{"formula": "SnTi", "sg": "P6_3/mmc, hexagonal", "xc": "DFT (PBEsol)", "remark": "doubtful", "average band velocity magnitude at EF [10⁵ m/s]": 2.815}
{"formula": "lithium monoboride", "sg": "P6_3/mmc, hexagonal", "xc": "WC", "remark": "doubtful", "average band velocity magnitude at EF [10⁵ m/s]": 5.343}
{"formula": "B19 PtV", "sg": "Pmma, orthorhombic", "case": "uniaxial [100] strain of +3.6%", "xc": "r²SCAN+rVV10", "average band velocity magnitude at EF [10⁵ m/s]": 3.125}
{"formula": "C2SiTa", "sg": "Pmm2, orthorhombic", "xc": "LAK", "remark": "doubtful", "average band velocity magnitude at EF [10⁵ m/s]": 4.315}
{"formula": "aluminium", "sg": "P6/mmm, hexagonal", "xc": "rSCAN", "remark": "doubtful", "average band velocity magnitude at EF [10⁵ m/s]": 14.38}
{"formula": "B2 InPd", "case": "(110) in-plane biaxial strain of +3.6%", "xc": "r2SCAN meta-GGA", "remark": "doubtful", "average band velocity magnitude at EF [10⁵ m/s]": 10.56}
{"formula": "L12 AlCo3", "xc": "DFT (PBEsol)", "average band velocity magnitude at EF [10⁵ m/s]": 1.561}
{"formula": "HgPtSr2", "sg": "R3m, rhombohedral", "xc": "r²SCAN+SOC", "remark": "doubtful", "average band velocity magnitude at EF [10⁵ m/s]": 5.042}